Calculated properties

r2SCAN gives the (11-20) surface of Ir2Co3Ag in P3m1 (5.3 Å film) a DOS near E<sub>F</sub> (about ±0.2 eV) of 0.809 states/eV per atom, a spin polarisation near the Fermi level of -48.80 % and a max. atomic spin moment m<sub>s</sub> of 2.183 μB.
MGGAC predicts that Ga<sub>3</sub>NAsSb in Imm2 has a DOS near E<sub>F</sub> (about ±0.2 eV) of 0.170 states/eV per atom.
vdW-DF gives the (100) surface of Ba3Sr in C2/m (6.1 Å film) (remark: doubtful) a DOS near E<sub>F</sub> (about ±0.2 eV) of 1.363 states/eV per atom.
PBEsol gives the (11-20) Ba<sub>2</sub>PtNi surface in R3m (d<sub>slab</sub> = 4.3 Å) a DOS near E<sub>F</sub> (about ±0.2 eV) of 1.224 states/eV per atom, a max. atomic spin moment m<sub>s</sub> of 0.000 μB and a spin polarisation near the Fermi level of -3.31 %.
r²SCAN+rVV10 predicts that NiSn in P6/mmm has a DOS near E<sub>F</sub> (about ±0.2 eV) of 0.585 states/eV per atom.
HSE06 predicts that the (100) La<sub>3</sub>Ni<sub>7</sub>Cu<sub>2</sub> surface in C2/m (d<sub>slab</sub> = 8.2 Å) has a DOS near E<sub>F</sub> (about ±0.2 eV) of 0.428 states/eV per atom.
HISS predicts that a (110) film of HfCu2In (about 9 Å thick, with Co for the outermost Cu) (remark: doubtful: the result may owe much to the strain of another method's geometry) has a DOS near E<sub>F</sub> (about ±0.2 eV) of 0.337 states/eV per atom, a spin polarisation near the Fermi level of 30.35 % and a max. atomic spin moment m<sub>s</sub> of 1.821 μB.
PBEsol gives a (110) film of Ca5ZnIn4 (about 8 Å thick) a DOS near E<sub>F</sub> (about ±0.2 eV) of 0.748 states/eV per atom.
HSEsol predicts that CuSn<sub>2</sub> in Fm-3m (remark: doubtful) has a DOS near E<sub>F</sub> (about ±0.2 eV) of 0.425 states/eV per atom and a ⟨v<sub>F</sub>⟩ of 12.56 10⁵ m/s.
HSEsol predicts that Sc<sub>4</sub>PdIn<sub>3</sub> in P4/mmm has a DOS near E<sub>F</sub> (about ±0.2 eV) of 0.484 states/eV per atom.
r2SCAN gives the (100) surface of LaGa3Al in I4mm (4.5 Å film) (remark: doubtful) a DOS near E<sub>F</sub> (about ±0.2 eV) of 0.705 states/eV per atom.
vdW-DF2 predicts that the (001) surface of Zr6NO2 in Pnnm (4.9 Å film) has a DOS near E<sub>F</sub> (about ±0.2 eV) of 0.680 states/eV per atom.
AM05 predicts that the (110) Mg<sub>2</sub>Y<sub>3</sub>In surface in P4/mmm (d<sub>slab</sub> = 5.3 Å) has a DOS near E<sub>F</sub> (about ±0.2 eV) of 1.520 states/eV per atom.
HSE06 predicts that the (100) Pt<sub>8</sub>Ge surface in I4/mmm (d<sub>slab</sub> = 16.5 Å) has a DOS near E<sub>F</sub> (about ±0.2 eV) of 0.748 states/eV per atom.
SOGGA predicts that the (010) surface of Au2ZnAl2 in Pmmn (4.3 Å film) has a DOS near E<sub>F</sub> (about ±0.2 eV) of 0.399 states/eV per atom.
optB86b-vdW predicts that the (10-11) AlB2-type magnesium diboride surface in P6/mmm (d<sub>slab</sub> = 6.3 Å) has a DOS near E<sub>F</sub> (about ±0.2 eV) of 0.387 states/eV per atom.
HISS predicts that the (010) Ru<sub>2</sub>AgCu<sub>3</sub> surface in Amm2 (d<sub>slab</sub> = 3.8 Å) has a DOS near E<sub>F</sub> (about ±0.2 eV) of 0.281 states/eV per atom.
HSE06 gives ZrPtGe in P6<sub>3</sub>mc a DOS near E<sub>F</sub> (about ±0.2 eV) of 0.203 states/eV per atom.
HSE12s gives the (11-20) Hf<sub>2</sub>ZrN<sub>2</sub> surface in R3m (d<sub>slab</sub> = 11.2 Å) a DOS near E<sub>F</sub> (about ±0.2 eV) of 0.423 states/eV per atom.
PBEsol gives V<sub>5</sub>Cr<sub>3</sub> in P4/mmm a DOS near E<sub>F</sub> (about ±0.2 eV) of 1.171 states/eV per atom.
PBEsol predicts that FeCo<sub>3</sub>Ni<sub>3</sub> in R3m has a DOS near E<sub>F</sub> (about ±0.2 eV) of 1.153 states/eV per atom, a spin polarisation near the Fermi level of -65.88 % and a max. atomic spin moment m<sub>s</sub> of 2.348 μB.
HISS gives the (110) Ru<sub>3</sub>Ir<sub>2</sub>NiAl<sub>2</sub> surface in P4/mmm (d<sub>slab</sub> = 9.6 Å) a DOS near E<sub>F</sub> (about ±0.2 eV) of 0.634 states/eV per atom.
MS0 predicts that Zr<sub>4</sub>SnC<sub>2</sub>Sb in P-6m2 has a DOS near E<sub>F</sub> (about ±0.2 eV) of 0.481 states/eV per atom.
HSE06 gives the (110) YScZnIn surface in F-43m (d<sub>slab</sub> = 10.0 Å) a DOS near E<sub>F</sub> (about ±0.2 eV) of 0.640 states/eV per atom.